At the vdW-DF-cx level, a (100)-oriented film of SrS3 (about 13 Å thick, with Te for the outermost S) shows an ionization potential of 5.22 eV.
At the HISS level, the (010) surface of KAs2 (space group C2/m) (10.9 Å film) shows an ionization potential of 3.83 eV.
According to rVV10, a freestanding sheet of MnMg2Cl6 (space group C2/m) (1 layer) has an ionization potential of 6.51 eV.
According to optB86b-vdW, the (0 1 0) facet of Al2GaP2Sb (space group Cm) (4.0 Å film) has an ionization potential of 5.68 eV.
According to r²SCAN, the (1 0 0) facet of NbGaSr2O6 (space group I4/m) (11.1 Å film) has an ionization potential of 6.09 eV.
At the r²SCAN level, the (11-20) facet of CaBaS2 (space group P6_3/mmc) (4.2 Å film) shows an ionization potential of 4.19 eV.
At the PBEsol+D3 level, the (110) surface of K2SCl6 (space group C2/m) (11.1 Å film) shows an ionization potential of 6.44 eV.
At the GGA-PBEsol level, the (010) surface of CdHgSe2 (space group Cm) (8.7 Å film) shows an ionization potential of 5.49 eV.